Task: estimate the rev-vdW-DF2 result for Ru(CH3C(O)CHC(CH2)O)(acac)(CO)2 adsorbed on Al/Ru-terminated RuAl(110) (acac: acetylacetonate).
Answer: shortest bond from adsorbate Ru to surface Ru 2.60 Å, shortest bond from adsorbate Ru to surface Al 3.04 Å, shortest bond from adsorbate C to surface Ru 1.99 Å, shortest bond from adsorbate O to surface Al 1.85 Å, shortest bond from adsorbate O to surface Ru 2.19 Å and shortest bond from adsorbate C to surface Al 2.54 Å

Task: estimate the rev-vdW-DF2 result for Ru(Me-amd)2(CO)2 adsorbed on Ru(0001) precovered with 3.8 NH per nm² (1.59 nm² cell, Me-amd: N,N'-dimethylacetamidinate).
Answer: shortest bond from adsorbate Ru to surface Ru 2.75 Å, shortest bond from adsorbate N to surface Ru 2.14 Å, shortest bond from adsorbate C to surface Ru 1.99 Å, longest C-N bond length within the adsorbate 1.48 Å, C-C bond length within the adsorbate 1.51 Å and longest Ru-N bond length within the adsorbate 2.21 Å